Calculated properties

[PET-MAD-S 1.6 (machine-learned potential)] ordered Ti1.5Zr1.5Au [R32, #155]: average volume per atom = 18.8 A^3/atom